Calculations on the band of the antisymmetric C-H stretch of CH3 bonded to N (mixed with the antisymmetric C-H stretch of CH3 bonded to C; the higher in wavenumber of 2 such; 2 modes per cell) at the reacting site before the step (O)2Hf(NEtMe)2* + H2O → (O)2Hf(NEtMe)(OH)* + HNEtMe (earlier: Hf(NEtMe)4 binds at O-H and loses NEtMe as HNEtMe, then the grafted group loses NEtMe as HNEtMe to another O-H) on amorphous SiO2 with 4.1 OH/nm² (slab model with a cell area of 1.5 nm²) with rev-vdW-DF2 (remark: one small patch, and a learned potential made the glass) yield a mean length of the stretching bonds of 1.101 Å.